Calculated properties

r²SCAN gives ZrCuNaSe3 (space group Pnma) a volumetric mass density of 5.11 g cm⁻³, an energy above the lowest-energy combination of other phases of -25 meV atom⁻¹ and an E_coh per atom of 4.30 eV/atom.

vdW-DF-cx predicts that Pd3Se4 (space group R-3m) has a volumetric mass density of 7.90 g cm⁻³, an energy above the lowest-energy combination of other phases of 38 meV atom⁻¹ and a N(EF) of 0.37 per eV per atom.

r2SCAN+U gives FeNaRb2F6 (space group Fm-3m) a volumetric mass density of 4.01 g cm⁻³ and an energy above the lowest-energy combination of other phases of -48 meV atom⁻¹.

r²SCAN gives Hf3ZrC2 (space group R-3m) a volumetric mass density of 10.78 g cm⁻³, an energy above the lowest-energy combination of other phases of 16 meV atom⁻¹, an E_coh per atom of 7.43 eV/atom and a N(EF) of 0.30 per eV per atom.

r²SCAN predicts that SnNiS (space group P2_13) has a volumetric mass density of 6.83 g cm⁻³, an energy above the lowest-energy combination of other phases of -12 meV atom⁻¹ and an E_coh per atom of 4.04 eV/atom.

r2SCAN+rVV10 predicts that Sc4Mg3 (space group I4/mmm) has a volumetric mass density of 2.53 g cm⁻³, an energy above the lowest-energy combination of other phases of -3 meV atom⁻¹, an E_coh per atom of 3.22 eV/atom and a N(EF) of 0.53 per eV per atom.

r²SCAN predicts that B2 AuLu (space group Pm-3m) has a volumetric mass density of 14.31 g cm⁻³, an E_coh per atom of 4.76 eV/atom and a N(EF) of 0.45 per eV per atom.

r²SCAN gives La2CaC (space group P-3m1) a volumetric mass density of 4.31 g cm⁻³ and an E_coh per atom of 4.54 eV/atom.

r²SCAN predicts that Au3Bi5Sb (space group P31m) has a volumetric mass density of 11.53 g cm⁻³, an energy above the lowest-energy combination of other phases of 21 meV atom⁻¹, an E_coh per atom of 2.69 eV/atom and a N(EF) of 0.47 per eV per atom.

r2SCAN+rVV10 predicts that Bi4Te3S3 (space group R3m) has a volumetric mass density of 7.17 g cm⁻³, an energy above the lowest-energy combination of other phases of 15 meV atom⁻¹ and an E_coh per atom of 3.02 eV/atom.

r²SCAN gives Co2FeTb2 (space group Cmce) a volumetric mass density of 9.09 g cm⁻³, an energy above the lowest-energy combination of other phases of 64 meV atom⁻¹ and a N(EF) of 0.70 per eV per atom.

r²SCAN predicts that Al2C (space group P6_3/mmc) has a volumetric mass density of 2.78 g cm⁻³, an energy above the lowest-energy combination of other phases of 101 meV atom⁻¹ and an E_coh per atom of 5.00 eV/atom.

r2SCAN+rVV10 predicts that GaNiLa (space group P2_1/c) has a volumetric mass density of 7.25 g cm⁻³, an energy above the lowest-energy combination of other phases of -42 meV atom⁻¹, an E_coh per atom of 4.67 eV/atom and a N(EF) of 0.46 per eV per atom.

r²SCAN predicts that OsGa16La7O36 (space group Cm) has a volumetric mass density of 6.21 g cm⁻³, an energy above the lowest-energy combination of other phases of 91 meV atom⁻¹ and an E_coh per atom of 5.52 eV/atom.

r²SCAN gives NaCaLuF6 (space group P3) a volumetric mass density of 5.49 g cm⁻³, an energy above the lowest-energy combination of other phases of -6 meV atom⁻¹ and an E_coh per atom of 5.47 eV/atom.

vdW-DF3-opt2 gives GaAsTe (space group Pnma) a volumetric mass density of 5.55 g cm⁻³ and an energy above the lowest-energy combination of other phases of 42 meV atom⁻¹.

r2SCAN+U predicts that WGdO4Cl (space group C2/m) has a volumetric mass density of 5.82 g cm⁻³ and an energy above the lowest-energy combination of other phases of -10 meV atom⁻¹.

r²SCAN gives NiMoP2 (space group P6_3/mmc) a volumetric mass density of 6.72 g cm⁻³, an energy above the lowest-energy combination of other phases of -31 meV atom⁻¹, an E_coh per atom of 4.89 eV/atom and a N(EF) of 0.26 per eV per atom.

r²SCAN predicts that Ce2Ba3O7 (space group I4/mmm) has a volumetric mass density of 6.05 g cm⁻³, an energy above the lowest-energy combination of other phases of 31 meV atom⁻¹ and an E_coh per atom of 6.12 eV/atom.

r²SCAN predicts that AlAg6Mg2 (space group P4_2/mnm) has a volumetric mass density of 7.79 g cm⁻³, an energy above the lowest-energy combination of other phases of 2 meV atom⁻¹, an E_coh per atom of 2.82 eV/atom and a N(EF) of 0.22 per eV per atom.

r²SCAN predicts that SnBa3O5 (space group I4/mcm) has a volumetric mass density of 6.10 g cm⁻³, an energy above the lowest-energy combination of other phases of 110 meV atom⁻¹ and an E_coh per atom of 5.13 eV/atom.

r²SCAN gives NiMo2P (space group P2_1/m) a volumetric mass density of 8.82 g cm⁻³, an energy above the lowest-energy combination of other phases of 129 meV atom⁻¹, an E_coh per atom of 5.13 eV/atom and a N(EF) of 0.61 per eV per atom.

r²SCAN gives Co4Pt12Si16H (space group Pm) (no spin) a volumetric mass density of 11.04 g cm⁻³, an E_coh per atom of 5.56 eV/atom and a N(EF) of 0.258 per eV per atom.

r²SCAN predicts that SnPtLa (space group P-62m) has a volumetric mass density of 10.48 g cm⁻³, an energy above the lowest-energy combination of other phases of -69 meV atom⁻¹, an E_coh per atom of 5.45 eV/atom and a N(EF) of 0.27 per eV per atom.

r2SCAN+rVV10 predicts that CuLa3GeSe7 (space group P6_3) has a volumetric mass density of 6.00 g cm⁻³, an energy above the lowest-energy combination of other phases of -48 meV atom⁻¹ and an E_coh per atom of 4.96 eV/atom.

r²SCAN predicts that rock-salt ThN (space group Fm-3m) has a volumetric mass density of 11.83 g cm⁻³, an energy above the lowest-energy combination of other phases of -94 meV atom⁻¹, an E_coh per atom of 7.09 eV/atom and a N(EF) of 0.51 per eV per atom. When it is measured, the density is 11.9 g/cm³ and the cohesive energy is 1426 kJ/mol (heats of formation).

r²SCAN predicts that chalcopyrite copper aluminum diselenide has a volumetric mass density of 4.78 g cm⁻³, an energy above the lowest-energy combination of other phases of -38 meV atom⁻¹ and an E_coh per atom of 3.90 eV/atom. As measured, it has a density of 4.7 g/cm³ (chalcopyrite).

r²SCAN predicts that ScTaO4 (space group C2/c) has a volumetric mass density of 7.29 g cm⁻³, an energy above the lowest-energy combination of other phases of 54 meV atom⁻¹ and an E_coh per atom of 7.29 eV/atom.

r²SCAN gives Sc4TeS2 (space group Cmcm) a volumetric mass density of 4.32 g cm⁻³, an energy above the lowest-energy combination of other phases of 26 meV atom⁻¹, an E_coh per atom of 5.06 eV/atom and a N(EF) of 0.60 per eV per atom.

r²SCAN gives tetracalcium trialuminate (space group I-43m) a volumetric mass density of 2.59 g cm⁻³, an energy above the lowest-energy combination of other phases of 38 meV atom⁻¹ and an E_coh per atom of 6.19 eV/atom. Experiment gives it a density of 2.5 g/cm³ (sodalite type, single crystal, directly measured density).

r2SCAN0 predicts that CrAl7Y8O24 (space group P-1) has a volumetric mass density of 5.49 g cm⁻³ and an energy above the lowest-energy combination of other phases of 3 meV atom⁻¹.

r2SCANh predicts that In4Se3S2 (space group C2/m) has a volumetric mass density of 5.69 g cm⁻³ and an energy above the lowest-energy combination of other phases of 104 meV atom⁻¹.